Ta2Ir3Co3 [P-6m2] by mTASK → density of states within about 0.2 eV of the Fermi level 0.650 states/eV per atom
Sn2Pb7Si [Cm] by SCAN+rVV10 → density of states within about 0.2 eV of the Fermi level 0.193 states/eV per atom
ZnFe<sub>2</sub>Se<sub>4</sub> [C2/m] by HSE06 → density of states within about 0.2 eV of the Fermi level 0.345 states/eV per atom, spin polarisation near the Fermi level 99.86 %, largest spin moment on one atom 3.349 μB
PtFe<sub>2</sub>CoNi [P4mm] by PBEsol → density of states within about 0.2 eV of the Fermi level 0.972 states/eV per atom, spin polarisation near the Fermi level -54.41 %, largest spin moment on one atom 2.858 μB
Sn<sub>6</sub>Si<sub>3</sub>C [I-4m2] by LDA (remark: doubtful) → density of states within about 0.2 eV of the Fermi level 0.194 states/eV per atom
MgIn<sub>2</sub>P<sub>2</sub> [P6<sub>3</sub>/mmc] by MS1 → density of states within about 0.2 eV of the Fermi level 0.041 states/eV per atom
LuYAsSb [R3m] by OFR2 → density of states within about 0.2 eV of the Fermi level 0.132 states/eV per atom
MnP-type PdGe [Pnma], -1.2% biaxial strain in the (001) plane by BEEF-vdW → density of states within about 0.2 eV of the Fermi level 0.298 states/eV per atom, energy relative to the unstrained cell 2.381 meV/atom, mean in-plane stress, positive in tension -1.627 GPa
CaGe<sub>2</sub>P<sub>2</sub> [R-3m], +1.6% equibiaxial strain in (0001), other strain components zero by HSE06 → density of states within about 0.2 eV of the Fermi level 0.039 states/eV per atom
Rh<sub>2</sub>Co<sub>7</sub>Ni [P3m1], under 20 GPa by PBEsol → density of states within about 0.2 eV of the Fermi level 1.133 states/eV per atom, spin polarisation near the Fermi level -9.51 %, largest spin moment on one atom 1.595 μB
SiC [P3m1] by PBEsol → density of states within about 0.2 eV of the Fermi level 0.201 states/eV per atom
NiPt2PdSi4 [Pm] by PBEsol (remark: doubtful: the average over energy may be far from the value at the Fermi level itself, and can even change the other way) → density of states within about 0.2 eV of the Fermi level 0.273 states/eV per atom
Ti<sub>3</sub>SbO<sub>2</sub> [P-3m1], under 6 GPa by r²SCAN+SOC → density of states within about 0.2 eV of the Fermi level 0.769 states/eV per atom
Fe4PtPdNi2 [Cmmm] by TASK → density of states within about 0.2 eV of the Fermi level 0.576 states/eV per atom, spin polarisation near the Fermi level -61.18 %, largest spin moment on one atom 3.176 μB
TaGe [Fm-3m] by PBEsol → density of states within about 0.2 eV of the Fermi level 0.619 states/eV per atom, mean Fermi velocity 5.925 10⁵ m/s, shear modulus (Hill average) 65.60 GPa, Young's modulus (Hill average) 173.9 GPa, elastic constant C11 407.1 GPa, elastic constant C12 46.14 GPa
Ir3Si2 [P-3m1], +1% biaxial strain in the (0001) plane by r²SCAN+rVV10 → density of states within about 0.2 eV of the Fermi level 0.194 states/eV per atom
CoReO4 [Cmmm] by LAK → density of states within about 0.2 eV of the Fermi level 0.381 states/eV per atom
CoFe<sub>3</sub>Ni<sub>4</sub> [P4/mmm], +4.5% shear, axes [100] and [001] by SOGGA → density of states within about 0.2 eV of the Fermi level 0.756 states/eV per atom, spin polarisation near the Fermi level -45.58 %, largest spin moment on one atom 2.524 μB
In<sub>2</sub>CO [R-3m], -0.8% (0001) biaxial strain by vdW-DF2 → density of states within about 0.2 eV of the Fermi level 0.150 states/eV per atom
Nb<sub>3</sub>W<sub>2</sub>Mo<sub>3</sub> [Immm] by LDA → density of states within about 0.2 eV of the Fermi level 0.468 states/eV per atom
LaPd4Al3 [C2/m], +2% biaxial strain in the (0001) plane by WC → density of states within about 0.2 eV of the Fermi level 0.511 states/eV per atom
Al3Te2Se2 [C2/m], +1.5% biaxial strain in the (100) plane, other dimensions held by HSE06 → density of states within about 0.2 eV of the Fermi level 0.213 states/eV per atom, energy relative to the unstrained cell 4.014 meV/atom, mean in-plane stress, positive in tension 1.750 GPa
Nb<sub>6</sub>Mg<sub>3</sub>Ag [Amm2] by PBEsol → density of states within about 0.2 eV of the Fermi level 0.736 states/eV per atom, shear modulus (Hill average) 45.29 GPa, Young's modulus (Hill average) 117.5 GPa, Poisson's ratio (Hill average) 0.297, longitudinal speed of sound in a polycrystal 4.864 km/s, transverse speed of sound in a polycrystal 2.611 km/s
TaPd<sub>3</sub> [Pmmn] by r2SCAN → density of states within about 0.2 eV of the Fermi level 0.497 states/eV per atom, shear modulus (Hill average) 76.29 GPa, Young's modulus (Hill average) 205.7 GPa, Poisson's ratio (Hill average) 0.348, longitudinal speed of sound in a polycrystal 4.898 km/s, transverse speed of sound in a polycrystal 2.365 km/s